## gaseous TaCl4(NHMe), name: tetrachloro(methylamido)tantalum
B2GP-PLYP-D3(BJ)//ωB97X-D3(BJ) results
remark: not checked against measurements
vertical ionization potential: 10.07 eV
adiabatic IE: 8.87 eV
vertical electron affinity EA_v: 1.77 eV
adiabatic electron affinity Eea: 2.03 eV
vertical detachment energy (VDE) of the anion: 2.30 eV

## Ca2SnO4 (Ruddlesden-Popper), stress-free, space group Pbca, the ideal Ruddlesden-Popper cell's axes a ≤ b
DFT (PBEsol) results
a-axis length: 4.018 angstrom
lattice parameter b: 4.018 angstrom
unit-cell dimension c: 11.658 angstrom
Vf.u.: 94.08 Å^3